Computed values

Calculations on a C atom (in a molecule with no bond to the surface; bonded to 3 H and Si) of intact adsorbed SiHMe(OEt)2 on α-cristobalite SiO2(101) with 4.9 single silanols per nm² (coverage 0.61 per nm²) with PBEsol ΔSCF on r2SCAN+rVV10 geometries (remark: its lab check passed, but had no case like this) yield a core-level C 1s binding energy (from the vacuum level of the adsorbate-free surface, calibrated to one measured line) of 290.21 eV.